Computed values

Crystal	Space group	Case	Method	Result
CoPt2Cu	P4/mmm	-	EAM (force field)	cell volume per atom 13 Å³ per atom
In2Au4SbBi	Cmme	-	PBEsol	ΔE relative to the Fmmm configuration 8.316 meV/atom
HgSnS	Cmcm	under 2 GPa	LDA	calculated E_gap 0.0 eV
LaLuCu2O6	R32	under 8 GPa	PBEsol	cell volume per atom 11 Å³ per atom
Co3Cu5	Pmm2	-	EAM (force field)	bulk modulus K 137 GPa
Y4Hf3Ge3O18	Cm	-	r2SCAN+rVV10	calculated E_gap 4.3 eV
C8H8OS2	P-1	under biaxial strain of +1.5% in the (001) plane, other dimensions fixed	HSE06+D3(BJ)	electron band mass 4.49 m0
MoIrNi	P21/m	-1% biaxial strain in the (001) plane	r2SCAN	cell volume per atom 13 Å³ per atom